First-principles data

| compound | case | theory | remark | computed mean energy of the majority-spin N p level in the gap (above the valence band edge) [eV] | computed bottom of the majority-spin N p level in the gap (above the valence band edge) [eV] | computed top of the majority-spin N p level in the gap (above the valence band edge) [eV] | electron occupancy of the spin-up (majority) N p level in the gap [%] | share on N of the majority-spin N p level in the gap [%] |
|---|---|---|---|---|---|---|---|---|
| 3C-SiC (space group F-43m) doped with 1.5×10²¹ cm⁻³ N occupying 3.12% of the Si sites | neutral dopant in a 3m configuration, repeated periodically, cell clamped at the dopant-free r2SCAN lattice, SO coupling ignored | TASK on r²SCAN geometries | not checked against measurements; the valence band edge is ill-defined | 1.09 | 0.88 | 1.23 | 100 | 34 |
| 4H-SiC (P63mc) doped with 7.6×10²⁰ cm⁻³ N (1.56% of the Si sublattice) | dopants: neutral and periodic, site: quasi-cubic, neighbors: 4 C, lattice: undoped r2SCAN, site symmetry: m, SOC: off | LAK on r²SCAN geometries | not checked against measurements; another form is close in energy, and other methods may prefer it; the valence band edge is ill-defined | 1.05 | 0.92 | 1.11 | 100 | 35 |
| N-doped 4H-SiC (P6₃mc, 1.3×10²¹ cm⁻³, 2.78% of Si sites substituted) | dopants: neutral and periodic, site: quasi-cubic, neighbors: 4 C, lattice: undoped r2SCAN, site symmetry: m, SOC: off | HSE06 on r²SCAN geometries | not checked against measurements; another form is close in energy, and other methods may prefer it; the valence band edge is ill-defined | 0.97 | 0.90 | 1.11 | 100 | 34 |